Calculated properties

Compound; Symmetry; System; Method; Remark; Result; measured
SiP2O7; P63/m; -; DFT-r2SCAN; doubtful; average nearest-neighbor distance 1.540 angstrom; -
rhombohedral GdCuAl4Ge2; No. 166; -; SevenNet-l3i5 (machine-learned potential); -; V/N 19.3 Å3/atom; -
cubic Cu3AsSe4; No. 215; -1% uniaxial strain parallel to [001]; DFT-r2SCAN; -; "density 5.636 g/cc; average nearest-neighbor distance 2.393 angstrom; minimum distance from As to its nearest neighbors 2.481 angstrom; maximum first-shell As–neighbour separation r_max 2.481 angstrom; mean transverse strain ε_trans 0.400 %"; unstrained Cu3AsSe4 (sphalerite): density 5.61 g/cm³ (experimental)
SnZrS3Te; P3m1; -; rev-vdW-DF2; -; heat of formation -0.95 eV atom⁻¹; -
monoclinic ordered Hf0.5Zr0.5Si2C3; No. 8; -; DFT-PBEsol; -; optical transition energy (median) 4.305 eV; -
eriochalcite (H4CuO2Cl2); -; at p = 7.5 GPa; HSE06+D3(BJ); -; maximum local spin moment 0.735 Bohr magnetons; -
monoclinic K3AsP2; No. 15; -; WC; doubtful: it includes the strain energy of another functional's geometry; heat of formation -0.29 eV atom⁻¹; -
zinc silicate-V; No. 74; -; DFT-HSE06; -; computed Eg (direct) 4.324 eV; Zn2SiO4 (willemite, R-3): band gap 5.4 eV